Within HSE06 on r2SCAN+rVV10 geometries, 2H-MoS2 (P63/mmc) with Os on 4.17% of the Mo sites (7.7×10²⁰ cm⁻³) (bulk layered crystal, periodic array of neutral dopants, at the undoped r2SCAN+rVV10 lattice, site symmetry mm2, no spin-orbit coupling) (remark: not checked against measurements) is found to have a dopant-induced CB edge shift (host-core reference) of -0.020 eV, a spectral weight PKm(k) of the conduction band edge state of 71 % and an Os-projected weight of the conduction-band edge of 1.0 %.
Within TASK on r2SCAN geometries, AlP (F-43m) with Ge replacing 3.12% of the P atoms (7.6×10²⁰ cm⁻³) (neutral impurities periodically arranged on sites of -43m symmetry, undoped crystal's r2SCAN cell dimensions, no spin-orbit interaction) (remark: not checked against measurements; another form is close in energy, and other methods may prefer it; its carriers are neither clearly free nor bound) is found to have a dopant-induced CB edge shift (host-core reference) of 0.032 eV, a spectral weight PKm(k) of the conduction band edge state of 99 %, a Ge-projected weight of the conduction-band edge of 1.2 % and an exchange splitting of the conduction band minimum (minority minus majority spin) of 0.007 eV.
Within LAK on r2SCAN geometries, BP (F-43m) with Cd replacing 1.56% of the B atoms (6.7×10²⁰ cm⁻³) (without spin-orbit coupling, periodic arrangement of neutral dopant atoms, undoped bulk r2SCAN cell dimensions) (remark: not checked against measurements; its carriers are neither clearly free nor bound) is found to have a dopant-induced CB edge shift (host-core reference) of 0.034 eV, a spectral weight PKm(k) of the conduction band edge state of 96 % and a Cd-projected weight of the conduction-band edge of 1.0 %.
Within HSE06 on r2SCAN geometries, Zn2SnO4 (P4122) with W on 12.5% of the Zn sites (3.1×10²¹ cm⁻³) (periodic array of neutral dopants, site beside 6 O, at the undoped r2SCAN lattice, site symmetry 2, no spin-orbit coupling) (remark: not checked against measurements) is found to have a dopant-induced CB edge shift (host-core reference) of -0.314 eV, a spectral weight PKm(k) of the conduction band edge state of 50 % and a W-projected weight of the conduction-band edge of 22 %.
heavily Ga-doped diamond (Fd-3m, doping concentration 5.5 × 10²¹ cm⁻³, 3.12% of C lattice sites) (without spin-orbit coupling, periodic arrangement of neutral dopant atoms, undoped bulk r2SCAN cell dimensions) was studied in HSE06 on r2SCAN geometries (remark: not checked against measurements; its carriers are neither clearly free nor bound), where its dopant-induced CB edge shift (host-core reference) equals 0.232 eV, its spectral weight PKm(k) of the conduction band edge state equals 89 % and its Ga-projected weight of the conduction-band edge equals 6.4 %.
AlAs (F-43m) with Ge replacing 1.56% of the As atoms (3.4×10²⁰ cm⁻³) (without spin-orbit coupling, periodic arrangement of neutral dopant atoms, undoped bulk r2SCAN cell dimensions) was studied in TASK on r2SCAN geometries (remark: not checked against measurements; its carriers are neither clearly free nor bound), where its dopant-induced CB edge shift (host-core reference) equals 0.020 eV, its spectral weight PKm(k) of the conduction band edge state equals 100 %, its Ge-projected weight of the conduction-band edge equals 0.5 % and its exchange splitting of the conduction band minimum (minority minus majority spin) equals 0.001 eV.
hexagonal ZnO (P63mc) with Mn substituting for 6.25% of the Zn atoms (2.6×10²¹ cm⁻³) (without spin-orbit coupling, periodic arrangement of neutral dopant atoms, undoped bulk r2SCAN cell dimensions) was studied in TASK on r2SCAN geometries (remark: not checked against measurements), where its dopant-induced CB edge shift (host-core reference) equals 0.071 eV, its spectral weight PKm(k) of the conduction band edge state equals 98 %, its Mn-projected weight of the conduction-band edge equals 2.1 % and its exchange splitting of the conduction band minimum (minority minus majority spin) equals 0.150 eV.